{"compound": "monoclinic Bi2 Ge2 Se2 Te3", "space_group": "Cm", "method": "MACE-MPA-0 (machine-learned potential)", "lowest optical phonon at the zone centre (negative if imaginary) [cm⁻¹]": -98.52}